With r2SCAN+rVV10, we obtain for monoclinic TaScO3S (space group C2/m, monoclinic) an energy relative to competing phases of 67 meV/atom. With HSE, we obtain for rhombohedral OsAgSr3O6 (space group R-3c, rhombohedral) a calculated E_g^dir of 2.61 eV. Calculations on tetragonal ZnPd11Ni4Se2 (space group P4/mmm, tetragonal) (double counting: fixed, bands: r2scan, kelvin: 600) with r2SCAN+DMFT at 600 K with a fixed double counting, paramagnetic yield a DMFT spectral gap in the paramagnetic state of 0.0 eV. Calculations on hexagonal SrNaP (space group P-62m, hexagonal) with r²SCAN yield a formation enthalpy of -1.0 eV/atom. Calculations on rhombohedral antimony arsenide (space group R-3m, rhombohedral) (start: HSE06) with G0W0 from HSE06 with spin-orbit coupling yield an energy margin of the topological classification (G0W0) of 0.38 eV, a signed inversion gap at the G0W0 level (negative when bands are inverted) of -1.94 eV and a lasting inversion energy E_inv at the G_0W_0 level of -0.38 eV. With r2SCAN+rVV10, we obtain for monoclinic yttrium monocarbide (space group C2/m, monoclinic) a volume of 17 Å³/atom. Calculations on monoclinic TiGa2S5 (space group P21/m, monoclinic) with r2SCAN+rVV10 yield a ρ of 3.49 g/cc, an energy relative to competing phases of 22 meV/atom, a cohesive energy of 4.35 eV/atom and a D(E_F) of 0.05 per eV per atom. Calculations on cubic Sc2GeSe4 (space group Fd-3m, cubic) with the Wannier-Mott model (on r2SCAN's masses and permittivity) (remark: by the Wannier-Mott model) yield a calculated E_b of the optical-gap exciton of 0.02 eV. With r2SCAN+rVV10, we obtain for tetragonal BiSc2 (space group P4/nmm, tetragonal) a bulk modulus K of 71 GPa. With r²SCAN, we obtain for monoclinic MgBa3Te4 (space group P21/m, monoclinic) a volume of 40 Å³/atom. With r2SCAN+rVV10, we obtain for monoclinic CuSeS3 (space group P21, monoclinic) a volume of 21 Å³/atom. Calculations on CdGa2Sb2Te (space group Imm2) with r²SCAN yield a magnetic moment of 0.0 μ_B/atom. Calculations on rhombohedral SnPtS3 (space group R3m, rhombohedral) with rev-vdW-DF2 yield a formation enthalpy of -0.4 eV/atom. Calculations on monoclinic Y4As2Se3 (space group C2/m, monoclinic) with r2SCAN+rVV10 yield a volume of 27 Å³/atom. With r²SCAN, we obtain for cubic IrFe2V (space group F-43m, cubic) a shear modulus of 89 GPa and an elastic modulus (E) of 234 GPa. With r²SCAN, we obtain for CoRh2Be (space group P4/mmm) a calculated band-gap energy of 0.0 eV. With r²SCAN, we obtain for CoMnO4 (space group I41md) a current spin polarization P (maximized over direction) of 0.00 %, a maximal altermagnetic spin-splitting energy of 0.00 eV, an avg. altermagnetic splitting ΔE_avg of 0.000 eV and an energy of the lowest non-altermagnetic order relative to the lowest altermagnetic order of -6.6 meV per magnetic atom. With derived from r2SCAN and from the RPA on formation and cohesion (on r2SCAN's orbitals), we obtain for ZnAl2Se4 (space group I-4) an absolute deviation of the functional's formation energy E_f from the RPA value of 0.07 eV/atom. With r²SCAN, we obtain for MgRu6Si5 (space group Immm) a shear modulus of 124 GPa and an elastic modulus (E) of 319 GPa. Calculations on monoclinic AlFe2Li5O8 (space group C2, monoclinic) with r2SCAN+U yield a bulk modulus K of 125 GPa. With r2SCAN+rVV10, we obtain for the (001) surface of LaBiOS2 (space group P4/nmm) a specific surface energy of 0.3 J/m2. Calculations on monoclinic Pd2CuF6 (space group P21/c, monoclinic) with r²SCAN yield a maximum local magnetic moment of 1.34 Bohr magnetons, a magnetization of 0.00 T and an energy of the lowest non-ferromagnetic order relative to the ferromagnetic state of -77 meV per magnetic atom. Calculations on triclinic ZrGdO4 (space group P-1, triclinic) with r²SCAN (remark: the magnetic order is undecided) yield a magnetic moment of 0.0 μ_B/atom. Calculations on Mn2AlGe (space group I4/mmm) (double counting: fixed, kelvin: 600) with r2SCAN+DMFT at 600 K with a fixed double counting, paramagnetic yield a DMFT spectral gap in the paramagnetic state of 0.0 eV and a largest instantaneous local magnetic moment along one axis from DMFT of 2.89 Bohr magnetons. Calculations on trigonal Ir2NiO6 (space group P321, trigonal) with r²SCAN yield a bulk modulus K of 242 GPa. Calculations on monoclinic In2TiGe (space group P21, monoclinic) with r²SCAN yield a formation enthalpy of -0.3 eV/atom. With r²SCAN, we obtain for Cu5MoO4 (space group P-1) a formation enthalpy of -0.9 eV/atom. With HSEsol, we obtain for orthorhombic NbAgCs2Se4 (space group Fddd, orthorhombic) a magnetic moment of 0.0 μ_B/atom. With r²SCAN, we obtain for tetragonal In2ZnSiN4 (space group P-42m, tetragonal) a ρ of 6.19 g/cc, an energy relative to competing phases of 127 meV/atom and a cohesive energy of 4.17 eV/atom. Calculations on monoclinic VHf2N4 (space group C2/m, monoclinic) with r²SCAN yield a magnetic moment of 0.0 μ_B/atom. With r²SCAN, we obtain for monoclinic InScBa3N4 (space group P21/m, monoclinic) a maximum local magnetic moment of 0.25 Bohr magnetons, a magnetization of 0.00 T, an unsigned degree of spin polarisation at E_F of 0.00 % and an energy of the lowest non-ferromagnetic order relative to the ferromagnetic state of -32 meV per magnetic atom. Calculations on orthorhombic Ru2O5 (space group Pnma, orthorhombic) with r²SCAN yield a ρ of 6.28 g/cc, an energy relative to competing phases of 8 meV/atom, a cohesive energy of 4.85 eV/atom and a D(E_F) of 0.07 per eV per atom.